PBEsol on r2SCAN+rVV10 geometries predicts that a vacuum-separated ZrO₂ (101) slab containing 6 cation planes and constructed from the tetragonal structure (space group P42/nmc) (indexed on a 3.6 × 3.6 × 5.2 Å cell, with 2 H2O taken up on each face, doped with 1 Ti for Zr per 45 Å² cell, dopants in the middle layers) (remark: not checked against measurements) has an E_sol vs. TiO₂ (rutile, consumed) and ZrO₂ (monoclinic, released) of 0.278 eV per Ti. optB86b-vdW on r2SCAN geometries gives Sb diffusion via vacancies in Ta (#229) (on the Ta sublattice, in a pair with one Ta vacancy) (remark: the same calculation in r2SCAN missed its lab check on differences between solutes) an activation energy of diffusion with equilibrium vacancies of 3.70 eV and an E_a for diffusion at constant c_v of 0.51 eV.